Computed values

DD-RSH-CAM gives H on S's site in 2H-MoS2 (space group P63/mmc) (remark: this charge state isn't settled) a distance from the H atom to its nearest neighbour, Mo (charge +1) of 2.06 Å, a displacement of the H atom from the lattice site (charge +1) of 0.51 Å, a distance from the H atom to its nearest neighbour, Mo (charge 0) of 2.03 Å, a displacement of the H atom from the lattice site (charge 0) of 0.57 Å, a distance from the H atom to its nearest neighbour, Mo (charge -1) of 1.99 Å and a displacement of the H atom from the lattice site (charge -1) of 0.63 Å.